Calculated properties

HSE06-D3(BJ) on r2SCAN+rVV10 geometries run on one HF molecule on free-standing monolayer h-BN with a triangular 16-atom hole (ten B and six N) whose 12 rim atoms are replaced by O, at the physisorption energy minimum on the upper face of the relaxed, face-asymmetric defect finished: theoretical E_gap(Γ) for a sheet supercell of 112 atoms = 6.08 eV
HSE06-D3(BJ) on r2SCAN+rVV10 geometries run on single HF molecule + free-standing monolayer 1H-MoS₂ with two V_S, one per face, at minimum separation, at the bottom of the physisorption potential well (remark: the molecule can also react with the sheet) finished: theoretical E_gap(Γ) for a sheet supercell of 79 atoms = 1.66 eV
HSE06-D3(BJ) on r2SCAN+rVV10 geometries run on one S atom on free-standing monolayer h-BN, Stone–Wales defected, through-sheet diffusion saddle point, relaxed defect differs above and below, one side chosen as upper (remark: bonds of the sheet break open; new bonds form within the sheet; leaves out a step that changes one of the sheet's bonds; the atom heals the defect) finished: theoretical E_gap(Γ) for a sheet supercell of 72 atoms = 4.90 eV